Computed values

VASP (PBE) gives the negatively charged NV center with a back tin atom in cubic SiC strained by (+0.8%, +0.8%, 0%) a zero-field splitting D of 1437 MHz, a contact coupling a of ¹³C at C1 of 55.1 MHz and a dipolar coupling b of ¹³C at C1 of 21.6 MHz.

VASP (PBE) gives the NV defect in diamond (charge state −1, back Si) with strain components (+1.8, −0.6, 0) in percent a zero-field splitting D of 2585 MHz, a rhombic splitting E of 166 MHz, a contact coupling a of ¹³C at C1 of 93.1 MHz and a dipolar coupling b of ¹³C at C1 of 24.0 MHz.